Compound, Symmetry, Case, Theory, Remark, Result
Ti2SnN, P63/mmc, -, MACE-MPA-0 (machine-learned potential), -, lowest optical phonon at the zone centre (negative if imaginary) 68.30 cm⁻¹
Cu2In, #63, at 4 GPa, HISS, -, density of states within about 0.2 eV of the Fermi level 0.169 states/eV per atom
HfMoSn, #139, -, DFT-HSE06, -, energy of formation -0.2 eV per atom
Ca2AsSb2, #71, -, MACE-MPA-0 (machine-learned potential), without LO-TO splitting, top optical phonon 173 cm⁻¹
Al2B3N5, #119, at 2 GPa, TASK, -, computed band gap 3.6 eV
Ca8SnGeP2, #139, -, DFT-HSE06, without LO-TO splitting, top optical phonon 225 cm⁻¹
Mg2Pb3S5, #166, -, DFT (LDA), -, computed band gap 0.2 eV
titanium diselenide, #136, -, GFN1-xTB (tight binding), doubtful: it relaxed to a cell whose proportions differ from the given one's by over 8%; without LO-TO splitting, top optical phonon 268 cm⁻¹
Mg3HfZr2Ni6, #71, -, r²SCAN+rVV10, -, volume 15 Å³ per atom
HfZr2VN4, #139, -, PET-OMat-S (machine-learned potential), not the ground state, bulk modulus 243 GPa
Al3P2As, #119, -, GW (G₀W₀@PBE), -, computed band gap 2.2 eV
CoNiAgIr, #25, -, DFT-PBEsol, -, density of states within about 0.2 eV of the Fermi level 1.388 states/eV per atom; mean Fermi velocity 2.151 10⁵ m/s; spin polarisation near the Fermi level -38.08 %; shear modulus (Hill average) 73.41 GPa; Young's modulus (Hill average) 195.5 GPa; largest spin moment on one atom 1.656 μB